Q: What does DFT (PBEsol) give for cubic Ti$_{4}$C$_{3}$N [Pm$\bar{3}$m]?
A: The cell length a is 4.269 angstrom, the ρ$_{calc}$ is 5.155 g cm⁻³, the average nearest-neighbor distance is 2.135 angstrom, the shortest C–neighbor distance in the first coordination shell is 2.135 angstrom and the longest C bond length in the first coordination shell is 2.135 angstrom.